DFT results

1. Na2FeAtO6 (P21/c, monoclinic): r²SCAN+U size of the spin moment per iron atom with spin-orbit interaction included 3.90 μ_B
2. Pu3Cl3F5 (P-62m, hexagonal): r²SCAN+U size of the spin moment per plutonium atom with spin-orbit interaction included 4.55 μ_B, total spin mag. moment incl. SO coupling 15.56 μB per formula unit
3. Cs3RbPu2Br9 (C2/m): r²SCAN+rVV10 size of the spin moment per plutonium atom with spin-orbit interaction included 4.98 μ_B
4. ScCmSe3 (Cmcm, orthorhombic): r2SCAN abs(ms) on Cm (SOC) 6.60 μ_B
5. BaNp2F8 (C2/m, monoclinic): r2SCAN size of the spin moment per neptunium atom with spin-orbit interaction included 3.36 μ_B
6. Na2UO2(BO3) (Cmcm): r²SCAN+U size of the spin moment per uranium atom with spin-orbit interaction included 0.72 μ_B
7. KTl2Pa3S8 (R3m, rhombohedral): r²SCAN+rVV10 size of the spin moment per protactinium atom with spin-orbit interaction included 0.50 μ_B, total spin mag. moment incl. SO coupling 1.78 μB per formula unit
8. K3La2PaSe6 (C2/m, monoclinic): r²SCAN+rVV10 size of the spin moment per protactinium atom with spin-orbit interaction included 1.14 μ_B
9. Tl2Ba4Cu2HgO10 (I4/mmm, tetragonal): r2SCAN size of the spin moment per copper atom with spin-orbit interaction included 0.47 μ_B
10. CeFe4Sb12 skutterudite: r2SCAN size of the spin moment per cerium atom with spin-orbit interaction included 1.16 μ_B
11. Mg2Mn2Ta2O9 (P-3c1, trigonal): r²SCAN+U size of the spin moment per manganese atom with spin-orbit interaction included 4.20 μ_B
12. Ti2Ta2Co (I4/mmm, tetragonal): r2SCAN size of the spin moment per titanium atom with spin-orbit interaction included 0.26 μ_B, size of the spin moment per cobalt atom with spin-orbit interaction included 1.35 μ_B
13. Rb2TlVCl6 (P21/m, monoclinic): r²SCAN+U+rVV10 size of the spin moment per vanadium atom with spin-orbit interaction included 1.75 μ_B
14. Sr3MnSn2O9 (P-3m1): r²SCAN+U size of the spin moment per manganese atom with spin-orbit interaction included 2.60 μ_B
15. BiMnAlO5 (Pbam, orthorhombic): r²SCAN+U size of the spin moment per manganese atom with spin-orbit interaction included 2.57 μ_B
16. CoRh3Ir4 (C2/m): r2SCAN size of the spin moment per cobalt atom with spin-orbit interaction included 2.07 μ_B